Crystal	Space group	Case	Functional	DOS near E_F (about ±0.4 eV) [states/eV per atom]	Spin polarization ratio near the Fermi energy [%]	Total spin magnetic moment of the cell [μ_B]	Largest local magnetic moment (spin contribution) [μ_B]
NbFe4Rh	F-43m	hafnium dopant on a niobium site (Hf_Nb), 1-in-4 replacement	PBEsol	1.171	-5.64	27.49	1.754